First-principles data

formula & space group & system & theory & remark & result \\
\hline
Ta$_{3}$CN$_{2}$ & Amm2 & +2.25% uniaxial strain along [010] & GGA-PBE & - & volume 11.8 Å³ per atom \\
Hf$_{2}$Ta$_{2}$NbC$_{5}$ & R$\bar{3}$m & +1% biaxial strain in the (0001) plane & SevenNet-l3i5 (machine-learned potential) & - & energy relative to the unstrained cell 3.560 meV/atom; mean in-plane stress, positive in tension 4.794 GPa \\
Pb2SnSeTe2 & Imm2 & +1.6% biaxial strain in the (010) plane & GGA-PBEsol & doubtful: the gap is so narrow that the bands may be crossed or inverted & calculated smallest direct gap 0.068 eV \\
KLaHf2O6 & Amm2 & - & SevenNet-l3i5 (machine-learned potential) & without LO-TO splitting & highest zone-center phonon frequency 741 cm⁻¹ \\
TiVO$_{4}$ & R$\bar{3}$m & - & GGA-PBEsol & - & formation energy -2.53 eV per atom \\
GaAlSbBi & P3m1 & - & PET-OMat-S (machine-learned potential) & - & volume 31.9 Å³ per atom \\
In$_{7}$AlP$_{2}$As$_{6}$ & Pm & at 6 GPa & PET-OMat-S (machine-learned potential) & - & volume 25.5 Å³ per atom \\
CdZnSeTe & P3m1 & - & MACE-MPA-0 (machine-learned potential) & - & formation energy -0.58 eV per atom \\